DFT results

the SiH₃ + Br⁺ + 2e⁻ channel in the electron ionization of gas-phase SiH₃Br was studied in PBE0-D3(BJ)//ωB97X-D3(BJ) (remark: not checked against measurements), where its thermochemical threshold energy at 0 K equals 15.60 eV. Within r²SCAN-D4//ωB97X-D3(BJ), the gas-phase dissociative electron attachment e⁻ + TeH(NMe2) → TeH + NMe2⁻ (remark: not checked against measurements) is found to have a thermochemical threshold energy at 0 K of 1.04 eV. Within r²SCAN-D4//ωB97X-D3(BJ), the MoH₅ + H⁺ + 2e⁻ channel in the electron ionization of gas-phase MoH₆ (remark: not checked against measurements) is found to have a thermochemical threshold energy at 0 K of 16.15 eV. Within PBE0-D3(BJ)//ωB97X-D3(BJ), the gas-phase dissociative ionization e⁻ + ZrCpBr → ZrBr + Cp⁺ + 2 e⁻ (remark: not checked against measurements; a ground state's spin is unsure) is found to have a thermochemical threshold energy at 0 K of 13.17 eV. the gas-phase dissociative electron attachment e⁻ + Mg(SiH3)Cl → MgCl + SiH3⁻ was studied in B2GP-PLYP-D3(BJ)//ωB97X-D3(BJ) (remark: not checked against measurements), where its thermochemical threshold energy at 0 K equals 1.22 eV. gas-phase Rh(O₂CH)⁺ production via e⁻ + Rh(O₂CH)₂ → Rh(O₂CH)⁺ + O₂CH + 2e⁻ was studied in B2GP-PLYP-D3(BJ)//ωB97X-D3(BJ) (remark: not checked against measurements), where its thermochemical threshold energy at 0 K equals 12.45 eV. the gas-phase ion-pair formation e⁻ + Ti(MeCp)Br3 → Ti(MeCp)Br2⁺ + Br⁻ + e⁻ was studied in PBE0-D3(BJ)//ωB97X-D3(BJ) (remark: not checked against measurements), where its thermochemical threshold energy at 0 K equals 7.19 eV. Within r²SCAN-D4//ωB97X-D3(BJ), the reaction SnH₂(CO)(g) + e⁻ → SnH₂⁻(g) + CO(g) (remark: not checked against measurements) is found to have a thermochemical threshold energy at 0 K of -0.73 eV. the reaction AlFI(g) + e⁻ → AlF⁺(g) + I⁻(g) + e⁻ was studied in ωB97M-V//ωB97X-D3(BJ) (remark: not checked against measurements), where its thermochemical threshold energy at 0 K equals 8.04 eV. the PCl(NCO) + Cl⁺ + 2e⁻ channel in the electron ionization of gas-phase PCl₂(NCO) was studied in ωB97M-V//ωB97X-D3(BJ) (remark: not checked against measurements), where its thermochemical threshold energy at 0 K equals 16.31 eV. the gas-phase dissociative ionization e⁻ + SnMe2Br2 → SnMeBr2⁺ + CH3 + 2 e⁻ was studied in PBE0-D3(BJ)//ωB97X-D3(BJ) (remark: not checked against measurements), where its thermochemical threshold energy at 0 K equals 10.31 eV. Within ωB97M-V//ωB97X-D3(BJ), the reaction FeBr(CO)₂(g) + e⁻ → FeBr(CO)⁻(g) + CO(g) (remark: not checked against measurements; a ground state's spin is unsure; spin-contaminated) is found to have a thermochemical threshold energy at 0 K of -0.69 eV. the reaction Ta(SH)₂(g) + e⁻ → Ta(SH)⁻(g) + SH(g) was studied in B2GP-PLYP-D3(BJ)//ωB97X-D3(BJ) (remark: not checked against measurements; a ground state's spin is unsure; spin-contaminated), where its thermochemical threshold energy at 0 K equals 3.14 eV. the gas-phase dissociative ionization e⁻ + HNEt2 → CH3CHNHCH2CH3⁺ + H + 2 e⁻ (parent molecule: diethylamine) was studied in PBE0-D3(BJ)//ωB97X-D3(BJ), where its thermochemical threshold energy at 0 K equals 8.95 eV. Within r²SCAN-D4//ωB97X-D3(BJ), the gas-phase dissociative electron attachment e⁻ + SiH2(NCMe) → SiH2⁻ + MeCN (NCMe: acetonitrile) (remark: not checked against measurements) is found to have a thermochemical threshold energy at 0 K of -0.23 eV. the gas-phase dissociative ionization e⁻ + Zr(OiPr) → Zr + OiPr⁺ (rearranged) + 2 e⁻ was studied in ωB97M-V//ωB97X-D3(BJ) (remark: not checked against measurements; an atom's spin-orbit lowering may be too small), where its thermochemical threshold energy at 0 K equals 10.40 eV. the gas-phase DI channel e⁻ + WCl₄(OH) → 2e⁻ + WCl₃(OH)⁺ + Cl was studied in r²SCAN-D4//ωB97X-D3(BJ) (remark: not checked against measurements), where its thermochemical threshold energy at 0 K equals 10.86 eV. Within B2GP-PLYP-D3(BJ)//ωB97X-D3(BJ), the reaction WO₂(OH)(g) + e⁻ → WO(OH)⁺(g) + O⁻(g) + e⁻ (remark: not checked against measurements) is found to have a thermochemical threshold energy at 0 K of 13.97 eV. Within B2GP-PLYP-D3(BJ)//ωB97X-D3(BJ), the gas-phase dissociative ionization e⁻ + HfCp2Cl2 → HfCp2Cl⁺ + Cl + 2 e⁻ (remark: not checked against measurements) is found to have a thermochemical threshold energy at 0 K of 10.58 eV. Within ωB97M-V//ωB97X-D3(BJ), the dissociative (e,2e) ionization of gas-phase FeH(CO) to CO⁺ and neutral FeH (remark: not checked against measurements) is found to have a thermochemical threshold energy at 0 K of 15.33 eV. the gas-phase dissociative electron attachment e⁻ + Ir(allyl)(CO)2 → Ir(CO)2 + allyl⁻ was studied in PBE0-D3(BJ)//ωB97X-D3(BJ) (remark: not checked against measurements), where its thermochemical threshold energy at 0 K equals 3.05 eV. Within r²SCAN-D4//ωB97X-D3(BJ), the gas-phase ion-pair formation e⁻ + ZnPh2 → ZnPh⁺ + Ph⁻ + e⁻ (remark: not checked against measurements) is found to have a thermochemical threshold energy at 0 K of 9.63 eV. Within r²SCAN-D4//ωB97X-D3(BJ), the FeH₂⁻ + CO⁺ ion-pair channel of gas-phase FeH₂(CO) under electron impact (remark: not checked against measurements; a ground state's spin is unsure) is found to have a thermochemical threshold energy at 0 K of 13.49 eV. Within B2GP-PLYP-D3(BJ)//ωB97X-D3(BJ), the gas-phase dissociative ionization e⁻ + SiCl2(NHtBu) → SiCl2 + NHtBu⁺ (rearranged) + 2 e⁻ (remark: not checked against measurements) is found to have a thermochemical threshold energy at 0 K of 7.54 eV. the gas-phase dissociative electron attachment e⁻ + LaH(OMe)2 → La(OMe)2 + H⁻ was studied in ωB97M-V//ωB97X-D3(BJ) (remark: not checked against measurements), where its thermochemical threshold energy at 0 K equals 2.13 eV. Within r²SCAN-D4//ωB97X-D3(BJ), the gas-phase dissociative electron attachment e⁻ + SiMe3F → SiMe2F + CH3⁻ (remark: not checked against measurements) is found to have a thermochemical threshold energy at 0 K of 3.87 eV. Within CCSD(T)//ωB97X-D3(BJ), the gas-phase dissociative electron attachment e⁻ + NHSiMe3 → (CH3)2SiNH⁻ + CH3 (parent molecule: trimethylsilylaminyl radical) (remark: not checked against measurements) is found to have a thermochemical threshold energy at 0 K of 1.65 eV. the gas-phase dissociative ionization e⁻ + RhCp(C2Me2)(CO) → Rh(C2Me2)(CO) + Cp⁺ + 2 e⁻ (C2Me2: 2-butyne) was studied in ωB97M-V//ωB97X-D3(BJ) (remark: not checked against measurements), where its thermochemical threshold energy at 0 K equals 11.68 eV. the gas-phase dissociative electron attachment e⁻ + SiHMeCl2 → SiHCl2 + CH3⁻ was studied in r²SCAN-D4//ωB97X-D3(BJ) (remark: not checked against measurements), where its thermochemical threshold energy at 0 K equals 3.76 eV. the electron-attachment-induced cleavage of vapor-phase HfCl₃(NH₃) into neutral HfCl₂(NH₃) and the atomic chlorine anion was studied in PBE0-D3(BJ)//ωB97X-D3(BJ) (remark: not checked against measurements), where its thermochemical threshold energy at 0 K equals 1.85 eV. the gas-phase dissociative ionization e⁻ + InH3(OMe2) → InH2(OMe2) + H⁺ + 2 e⁻ was studied in r²SCAN-D4//ωB97X-D3(BJ) (remark: not checked against measurements), where its thermochemical threshold energy at 0 K equals 16.63 eV. the gas-phase dissociative electron attachment e⁻ + P(vinyl)2 → P(vinyl) + C2H3⁻ was studied in r²SCAN-D4//ωB97X-D3(BJ) (remark: not checked against measurements), where its thermochemical threshold energy at 0 K equals 2.76 eV.